Calculated properties

rhombohedral ordered Ga0.5Al0.5P in R3m, R3m site ordering, fraction of unlike pairs = 12%; MACE-MPA-0 (machine-learned potential); energy relative to the R3m order with 25% unlike pairs -1.549 meV/atom
rhombohedral GaAl2B2N5 in R3m, R3m site ordering, fraction of unlike pairs = 12%; LDA (remark: doubtful: it includes the strain energy of another functional's geometry); energy relative to the R3m order with 25% unlike pairs -5.129 meV/atom
rhombohedral ordered In0.625Al0.375P in R3m, R3m site ordering, fraction of unlike pairs = 12%; GFN1-xTB (tight binding); energy relative to the R3m order with 25% unlike pairs 49.11 meV/atom